compound & space group & system & functional & remark & result \\
\hline
orthorhombic RbSbH$_{6}$ & Pmmm & P = 2.5 GPa & optB88-vdW & - & electronic density of states near the Fermi level (within about 0.2 eV) 0.110 states/eV per atom \\
A15 Nb$_{3}$Si & Pm$\bar{3}$n & -0.75% biaxial strain parallel to (001) & DFT (PBEsol) & - & electronic density of states near the Fermi level (within about 0.2 eV) 1.279 states/eV per atom; elastic strain energy 2.383 meV/atom; direction-averaged in-plane stress σ$_{ip}$ (positive for tension) -2.851 GPa \\
Sr3Cd2O5 & Immm & on the lattice of Sr3Cu2O5 & DFT (PBEsol) & - & electronic density of states near the Fermi level (within about 0.2 eV) 0.170 states/eV per atom \\
tetragonal ordered Hf$_{0.8}$Zr$_{0.2}$Ir & P4/mmm & in the Hf$_{4}$ZrCo$_{5}$ lattice & r2SCAN meta-GGA & doubtful & electronic density of states near the Fermi level (within about 0.2 eV) 0.761 states/eV per atom \\
orthorhombic Al$_{2}$La$_{2}$Ge & Cmcm & - & MS1 & - & electronic density of states near the Fermi level (within about 0.2 eV) 0.704 states/eV per atom \\
monoclinic CuSb & P2$_{1}$/m & P = 4 GPa & rMS-RPBEl & - & electronic density of states near the Fermi level (within about 0.2 eV) 0.389 states/eV per atom; mean Fermi speed 10.03 10⁵ m/s \\
tetragonal CoRh$_{8}$ & I4/mmm & - & TM & doubtful: the run may have ended in a false, metastable or unconverged electronic or spin state & electronic density of states near the Fermi level (within about 0.2 eV) 1.381 states/eV per atom \\
Fe3Pd4 & C2/m & - & DFT-LDA & - & electronic density of states near the Fermi level (within about 0.2 eV) 0.934 states/eV per atom; spin polarization around the Fermi energy -64.42 %; max. atomic spin moment m$_{s}$ 2.888 μB \\
Zr2VS4Te2 & Cm & +4.5% shear strain between [010] and [001] & rev-vdW-DF2 & - & electronic density of states near the Fermi level (within about 0.2 eV) 0.492 states/eV per atom; spin polarization around the Fermi energy 72.26 %; max. atomic spin moment m$_{s}$ 1.160 μB; elastic strain energy 4.394 meV/atom; shear stress τ 1.274 GPa \\
orthorhombic TiWTe$_{4}$ & Cmm2 & - & rSCAN & - & electronic density of states near the Fermi level (within about 0.2 eV) 0.532 states/eV per atom \\
1T-palladium diselenide & - & +3.6% [0001]/[1$\bar{1}$00] shear strain & AM05 & - & electronic density of states near the Fermi level (within about 0.2 eV) 0.413 states/eV per atom; mean Fermi speed 5.763 10⁵ m/s; elastic strain energy 1.806 meV/atom; shear stress τ 0.907 GPa \\
trigonal Ga$_{2}$Fe$_{2}$Se$_{5}$ & P$\bar{3}$m1 & in the Fe$_{2}$Ga$_{2}$S$_{5}$ lattice & PBEsol+SOC & - & electronic density of states near the Fermi level (within about 0.2 eV) 0.879 states/eV per atom; max. atomic spin moment m$_{s}$ 2.671 μB; maximum magnitude of the site-projected orbital moment 0.161 μB \\